formula; space group; system; theory; remark; result
amorphous HfO2 with a surface fluorine density of 6.7 nm⁻²; -; intact adsorbed HBr, adsorbate coverage of 0.84 per nm²; r2SCAN on r2SCAN+rVV10 geometries; "one small patch, and a learned potential made the glass; the surface is metastable, as it has a lower form; at best metastable, as a reacted form is lower; a bond of the surface opens"; adsorbate-induced VL shift vs. the surface before adsorption 0.17 eV
α-cristobalite SiO2(101) with 4.9 NH2 per nm²; -; etch step (*O)3SiF + HF(g) + H2O(g) → (*O)2SiF2 + *OH + H2O(g) (HF breaking the Si-O back bond, with H2O as the proton's relay), 1.63 nm² cell; transition-state theory on HSE06-D3(BJ)//r2SCAN+rVV10 with a ωB97M-V cluster correction; "r2SCAN+rVV10 missed its lab check on barriers; a proton is already shared or passed in the adsorbed state; other bonds change too; the surface is metastable, as it has a lower form"; "decadic logarithm of the barrier-crossing rate constant in s⁻¹ from the adsorbed state at 25 °C -9.4; decadic logarithm of the barrier-crossing rate constant in s⁻¹ from the adsorbed state at 250 °C -0.1; decadic logarithm of the barrier-crossing rate constant in s⁻¹ from the adsorbed state at 600 °C 4.9"
baddeleyite (ZrO2); -; nearest-neighbor Nb_Zr–Ga_Zr pair, charge +1, spin 1/2, about C1 symmetry, nucleus: O with 3 Zr at 2.04 to 2.18 Å, 2.94 Å from the atom with the most spin; DD-PBE0 on HSE06 geometries; a lower, rearranged state exists; "isotropic hyperfine parameter a for ¹⁷O -3.52 MHz; anisotropic part b of the ¹⁷O hyperfine interaction (A∥ = a_iso + 2b) -4.52 MHz; oxygen-17 quadrupole coupling constant (QCC) -0.95 MHz; spin-up minus spin-down electron count in the atom's Voronoi cell 0.025 electrons"
hexagonal La2O3; P-3m1; Ni on La's site, charge -1, spin 1, about C3v symmetry, nucleus: O with 1 Ni at 2.00 Å and 3 La at 2.33 Å, 2.0 Å from the atom with the most spin; HSE06 hybrid DFT; -; "smallest-magnitude principal value of the ¹⁷O hyperfine tensor -11.5 MHz; ¹⁷O A-tensor eigenvalue of intermediate magnitude -11.5 MHz; largest-magnitude principal value of the ¹⁷O hyperfine tensor -30.8 MHz; A_iso^core(¹⁷O) 4.56 MHz"
wurtzite AlN; -; nearest-neighbor Li_Al–Ge_Al pair, charge -1, atom: Li with 4 N at 2.01 to 2.06 Å, part of the defect; r2SCAN ΔSCF; such values missed their lab check, which had only other elements; "ΔEB(Li 1s) relative to Li_Al (q = -2) 0.55 eV; initial-state contribution to the Li 1s core-level shift relative to substitutional Li on the Al site in charge state -2 0.55 eV; final-state contribution to the Li 1s core-level shift relative to Li on the Al site in charge state -2 0.00 eV"
the gas-phase abstraction Al(CH3CH(CH3)O)(CH3)2 + Br → Al(CH3CH(CH2)O)(CH3)2 + HBr; -; -; collision-limit rate theory on ωB97M-V//ωB97X-D3(BJ); "no saddle was found, and the real rate may be far lower; the pair may be trapped as a complex"; "log10 of an upper bound on the fraction of collisions that lead to reaction at 100 °C in the high-pressure limit -8.6; log10 of an upper bound on the fraction of collisions that lead to reaction at 200 °C in the high-pressure limit -6.5; log10 of an upper bound on the fraction of collisions that lead to reaction at 300 °C in the high-pressure limit -5.0; log10 of an upper bound on the fraction of collisions that lead to reaction at 400 °C in the high-pressure limit -4.0"
Br-adsorbed Mo(211) (θ = 16.5 Br/nm², initially adsorbate-free surface); -; reaction Br(g) → Br(surface), cell area 0.97 nm²; rev-vdW-DF2//r2SCAN+rVV10; "r2SCAN+rVV10 missed its lab check; a rebuilt layer, which a real surface needn't reach; r2SCAN+rVV10's magnetism here may be an artefact"; integral reaction energy at this coverage, averaged from zero coverage -2.74 eV
amorphous Ga-Zn mixed oxide with a molar Ga-to-Zn ratio of 1:1; -; "Zn atom (bonded to 4 O; to 3 O without the defect; 3.58 Å from the defect) at an O vacancy (charge +2; the missing O was bonded to 2 Ga and 1 Zn; nearest metals Zn at 2.0 Å, Ga at 2.2 Å, Ga at 2.9 Å, Zn at 3.3 Å and Ga at 3.5 Å)"; r2SCAN meta-GGA; "not checked against measurements; a learned potential made the glass; without the cell's charged background, about 0.2 eV higher per unit of positive charge; with the core hole its sign may differ"; "initial-state Zn 1s core-level binding energy shift relative to the Zn average in the defect-free film 0.48 eV; initial-state contribution to the Zn 1s binding energy shift, referenced to the same atom with no defect present -0.10 eV"
bare rutile TiO2(110); -; recoil ejection of O from the surface, kick along the outward normal to the O atom, which has 2 O-Ti bonds to the surface and is outermost, 1.15 nm² cell at 0 K, one trajectory after a recoil of 8.89 eV; r2SCAN molecular dynamics; -; "F_restoring on O at t = 5.4 fs 5.98 eV/Å; F_restoring on O at t = 12.06 fs 4.95 eV/Å; F_restoring on O at t = 21.29 fs 2.52 eV/Å; F_restoring on O at t = 31.62 fs 1.46 eV/Å; F_restoring on O at t = 48.28 fs 0.59 eV/Å"
gas-phase reaction Rh(EtCp)(CO)2 + NH2 ⟶ Rh(cyclo[C(CH2CH2)CHCHCHCH])(CO)2 + NH3, an abstraction; -; -; r2SCAN-D4//ωB97X-D3(BJ); the same calculation in ωB97M-V missed its lab check on activation energies; ΔH‡ (298 K, doublet path, vs. separated reactants) 8.9 kJ mol⁻¹
interstitial O near the interface of amorphous HfO2 on amorphous In3GaZn2O8; -; 4.3 Å into the amorphous In3GaZn2O8 from interface 2, bonded to 2 In + 2 Zn at charge +2, bonded to 3 In + 1 Zn at charge -2; HSE06 hybrid DFT; "one site in one model; a metastable level; the glass itself may hold the carrier; includes a wider rearrangement of the stack; not converged with the cell's size; this method missed its lab check; includes rebonding"; configuration coordinate displacement ΔQ for the 0/-1 transition 19.2 amu^½ Å
TiC; Fm-3m, No. 225; Cl_i center, Cl kicks out one C and occupies its site, HCl and H2 partial pressures of 1 bar each, neglecting compound formation; r2SCAN+rVV10 on rescaled r2SCAN geometries; "not checked against measurements; the lowest interstitial has a host atom off its site, which may take a high barrier to reach"; "base-10 logarithm of the solid solubility of chlorine at 100 °C in atoms per matrix atom -66.0; base-10 logarithm of the solid solubility of chlorine at 400 °C in atoms per matrix atom -38.4; base-10 logarithm of the solid solubility of chlorine at 800 °C in atoms per matrix atom -25.5"
aqueous conversion of [Zr(C2H3O2)(OH)2(H2O)5]⁺ (dodecahedral, singlet, ligand bound by 1 carboxyl O) to [Zr(C2H3O2)(OH)2(H2O)2]⁺ (octahedral, singlet, ligand bound by 2 carboxyl O); -; "balanced by liquid water; ligand, in any protonation state: acetate"; ωB97M-V/SMD//B3LYP-D4 with no outer waters; not checked against measurements; Gibbs energy change under standard-state conditions at 25 °C -8.5 kJ mol⁻¹
4H-SiC; P63mc; S on C's site next to interstitial N, in its lowest form at each charge; r2SCAN meta-GGA; not checked against measurements; "ΔV_rel (q = +1, EF = EV) 19.7 Å³; relaxation volume (charge state +1, electron reservoir at the CBM) 20.0 Å³; biaxial strain coefficient of the formation energy ((001) plane, tensile strain positive) in charge state +1, Fermi energy at the valence-band maximum -705 meV/%; rate of change of the formation energy with uniaxial-stress tensile strain along [100], q = +1, Fermi energy at the valence band edge, lowest value over orientations -370 meV/%; strain coefficient of the formation energy (tension positive) for uniaxial loading along [100] with free lateral relaxation, most positive over orientations, charge +1, Fermi level at EV -124 meV/%"
amorphous oxide with a metal composition of In:Ga:Zn = 5:1:6; -; "O atom (bonded to 3 In and 1 Zn; 3.19 Å from the defect) at an O vacancy holding two H (charge 0; as two H on metals; the missing O was bonded to 4 Zn; nearest metals Zn at 1.9 Å, Zn at 1.9 Å, Zn at 1.9 Å, Zn at 2.2 Å and Ga at 3.5 Å)"; LAK on r2SCAN geometries; "such values missed their lab check; a learned potential made the glass; the sign means little, as η is near 1"; ¹⁷O QCC (C_Q) 1.78 MHz
GaN(10-10) surface with one terminal Ga-F bond per top-layer Ga and one terminal N-H bond per top-layer N; -; etch step *NH + HI(g) → I (on 1 Ga) + *NH-H (HI splitting its H-I bond), in-plane cell area of 0.99 nm²; r2SCAN+rVV10; -; change Δp in the outward component of the cell's electric dipole moment from the starting surface to the final state with products adsorbed 0.02 e Å